Calculated properties

Q: What does HISS give for the (010) surface plane of monoclinic Pb₅Se₇Sn₂ (C2/m, monoclinic) (13.4 Å thick film)?
A: The E_vac − E_VBM is 4.7 eV.

Q: What does LDA give for a neutral vacancy on the S sublattice (next to 1 Mo and 2 W) in monoclinic Mo₃S₂Se₆W (Pm, monoclinic) (periodic cell with 24 atoms)?
A: The theoretical largest spacing between adjacent energy levels near the Fermi level is 0.294 eV and the theoretical E_LUMO − E_HOMO is 0.294 eV.